DFT results

compound	symmetry	system	functional	remark	surface energy γ [J/m2]
Ca3 Sn1	P6<sub>3</sub>/m, #176	(10-10) face, 12.4 Å film	HSE06 hybrid DFT	doubtful: it includes the strain energy of another functional's geometry	0.63